Simulation summary

Calculations on rhombohedral ordered AlP$_{0.25}$As$_{0.5}$Sb$_{0.25}$ in #160 with PET-OMAD-S (machine-learned potential) yield a lowest zone-center optical phonon frequency (negative if imaginary) of 46.84 cm^-1, a mean κ$_{lat}$ (T = 300 K) of 23.86 W m⁻¹ K⁻¹, a phonon thermal conductivity κ$_{ph}$ in the plane normal to c at 300 K of 28.87 W m⁻¹ K⁻¹ and a mean κ$_{lat}$ of the monoisotopic crystal at T = 300 K of 24.02 W m⁻¹ K⁻¹.
With DFT-r2SCAN, we obtain for tetragonal LuScSi in #139 a lowest zone-center optical phonon frequency (negative if imaginary) of 85.98 cm^-1.